First-principles data

1. V3FeRh4 [Pmc21]: r2SCAN meta-GGA volume 13.4 Å³ per atom
2. Sr3MgGe2O8 [C2/c]: r²SCAN shifted to the HSE06 gap refractive index at long wavelengths 1.77, electronic permittivity 3.12, refractive index at 589 nm 1.79, birefringence at long wavelengths 0.025, birefringence at 589 nm 0.026, Abbe number 52